Computed values

With r²SCAN, we obtain for an O atom (bonded to 4 Ga; 3.50 Å from the defect) at an O vacancy (charge +2; the missing O was bonded to 3 Ga; nearest metals Ga at 2.2 Å, Ga at 2.3 Å, Ga at 2.7 Å, Ga at 3.3 Å and Ga at 3.8 Å) in Ga2O3 in the amorphous phase (remark: not checked against measurements; a learned potential made the glass; without the cell's charged background, about 0.2 eV higher per unit of positive charge; with the core hole its sign may differ) an initial-state O 1s binding energy relative to the average for oxygen in the defect-free film of -0.29 eV and an O 1s binding energy shift in the initial-state approximation, relative to the same atom without the defect of 0.14 eV.
With ωB97M-V//ωB97X-D3(BJ), we obtain for gaseous Si(NsBu2) (name: (di-sec-butylamido)silicon) (remark: not checked against measurements; a ground state's spin is unsure) an electron affinity E(optimized neutral) − E(optimized anion) of 0.14 eV and an anion VDE of 0.25 eV.
With harmonic transition-state theory on RPBE//rev-vdW-DF2, we obtain for the reaction cyclo[CH2CH2CHCHCH]* → CpH* + H* on Si-terminated MnP-type RhSi(011) (axes b < a < c) a log₁₀ of the forward rate constant kf (s⁻¹) at 200 °C of 5.1, a log₁₀ of the forward rate constant kf (s⁻¹) at 300 °C of 6.6, a log₁₀ of the forward rate constant kf (s⁻¹) at 400 °C of 7.7 and a log10 of the backward rate constant in site⁻¹ s⁻¹ at 300 °C and unit coverages of 5.8.
With r²SCAN, we obtain for the boron–platinum complex (BSi–PtSi) in silicon-I (charge 0, Cs but nearly C3v symmetry, local vibrational mode: the highest of 2, mainly a stretch of Si-B) a harmonic vibrational wavenumber of 613 1/cm, an ω_harm (64-site cell, 1 k-point) of 636 1/cm, a harmonic vibrational frequency with the defect's ¹¹B replaced by ¹⁰B of 637 1/cm and a harmonic frequency with one ²⁸Si atom 2.05 Å from the defect's B replaced by ³⁰Si of 610 1/cm.